Calculated properties

Within vdW-DF, rhodium trifluoride in R-3c is found to have a calculated bandgap energy of 0.87 eV.
Ba2LiAuAs2 in P-6m2 ((10-10) in-plane biaxial strain of -1%) was studied in DFT (LDA), where its calculated bandgap energy equals 0.00 eV.
Within DFT-HSE06, K4Cu4SeS3 in Imm2 ((010) biaxial strain, ε_∥ = +2.4%, ε_⊥ = 0) is found to have a calculated bandgap energy of 1.40 eV.
Within SG4, Ga5AlN2P4 in P3m1 is found to have a calculated bandgap energy of 0.00 eV.
Within TASK, akimotoite (magnesium metasilicate) (shear strain of +6.75% between the [11-20] and [0001] directions) is found to have a calculated bandgap energy of 8.75 eV. In the lab, unstrained MgSiO3 (enstatite, Pbca) shows a band gap of 8.8 eV (300 K, normal-incidence specular reflectance).
Within DFT-PBEsol, LiVF6 in C2/m is found to have a calculated bandgap energy of 3.12 eV.
Within ωB97X, magnesite (MgCO3) in R-3c (-3% uniaxial strain along [1-100]) is found to have a calculated bandgap energy of 12.58 eV.
Within DFT-r2SCAN, Cs2NaInBr4 in P2/m (same cell size and shape as Cs2NaInI4) is found to have a calculated bandgap energy of 3.45 eV.
Within DFT-HSE06, WTiMo2Te8 in Pmm2 (at 1.5 gigapascals) is found to have a calculated bandgap energy of 0.00 eV.
Within HSE03, Zn3CdO2S2 in C2 is found to have a calculated bandgap energy of 1.92 eV.
YLaPdCu in F-43m was studied in r2SCAN+D3(BJ)-ATM, where its calculated bandgap energy equals 0.00 eV.
Within MVS, AlB2AsPSb in Cm is found to have a calculated bandgap energy of 0.68 eV.
Within HISS, Mg3SnSe4 in I-42m is found to have a calculated bandgap energy of 1.72 eV.
Mg2Ga2Se5 in P-3m1 (same cell size and shape as Mg2Al2Se5) was studied in HSE06+D3(BJ), where its calculated bandgap energy equals 1.49 eV.
BePbZn2S4 in I-42m was studied in DD-PBE0, where its calculated bandgap energy equals 1.88 eV.
Within HSE12s, NbTiSb in P4/nmm is found to have a calculated bandgap energy of 0.00 eV.